r²SCAN predicts that Zn transport along the Σ11 (113)/[1-10] symmetric tilt grain boundary in face-centred cubic Rh (remark: this method missed its lab check) has an activation energy for diffusion along [1-10] (including any defect formation energy) of 2.33 eV, an activation energy for diffusion along [33-2] (including any defect formation energy) of 3.12 eV, an activation energy in the easiest direction minus the bulk value of -1.15 eV and an activation energy in the easiest direction minus the bulk value, plus the segregation energy of -1.28 eV.